initially clean amorphous InGaZnO4 after adsorption of 12.0 HBr/nm², periodic surface cell, 1.16 nm² in area; r2SCAN+rVV10 (remark: a rebuilt layer, which a real surface needn't reach; from a provisional projection; one patch of a glass that a learned potential made); mean ICOHP of the intact back bonds to Ga, In, Zn before the modification (surface O bonded to 1 H of the added atoms) -5.40 eV; mean ICOHP of the intact back bonds to Ga, In, Zn after the modification (surface O bonded to 1 H of the added atoms) -5.15 eV